DFT results

formula	space group	functional	remark	ΔE vs. FCC [meV/atom]
body-centered cubic platinum	-	MEAM (force field)	-	275.8
Ni	Im-3m	r²SCAN	doubtful: it includes the strain energy of another functional's geometry	120.4